First-principles data

I-42d AgAlSe2(101) on I-42d CdSnP2(101) was studied in r2SCAN+rVV10, where its work of separation equals 0.88 J/m2, its shortest interatomic distance across the interface equals 2.39 Å and its potential energy step across the interfacial dipole layer equals 0.70 eV.

Within r2SCAN+rVV10 with HSE06 band edges, a tetragonal Ti₂N(210) contact to cubic AlAs(110) (remark: this method failed a lab check: a barrier's change between two metals on one substrate) is found to have an n-type SBH of 0.68 eV and a p-type SBH of 1.30 eV.

Within r2SCAN+rVV10 with HSE06 band edges, a cubic TiW(100) [bcc (100)] contact to orthorhombic Ba₅Sb₄(001) (remark: this method failed a lab check: a barrier's change between two metals on one substrate) is found to have an n-type SBH of 0.21 eV and a p-type SBH of 0.51 eV.

Be₂P₂O₇ in contact with 4H-SiC was studied in r2SCAN with hybrid band edges (remark: a learned potential made the glass; this method failed a lab check: barrier for electrons), where its conduction band discontinuity (barrier for electrons) equals 3.653 eV.

a RhGe/ZnTe(001) Schottky junction was studied in DFT (r2SCAN), where its γ_int equals 1.21 J/m2.

Hf₀.₇Ge₀.₃O₂ in contact with GaN was studied in DFT (r2SCAN) (remark: a learned potential made the glass), where its insulator density equals 7.316 g/cm³ and its optical dielectric constant of the insulator equals 3.675.

a monoclinic YNbO₄(010)/trigonal La₂O₃(0001) heterostructure was studied in r2SCAN+rVV10 with HSE06 band edges, where its valence band offset (YNbO₄ relative to La₂O₃) equals -1.51 eV and its conduction band offset (YNbO₄ relative to La₂O₃) equals -1.60 eV.

Within r2SCAN with HSE06 band edges, the crystalline MoWN₂–Al₂O₃ interface, interfacial oxygen 2 nm⁻² (remark: a learned potential made the glass; doubtful) is found to have a p-type SBH of 3.704 eV.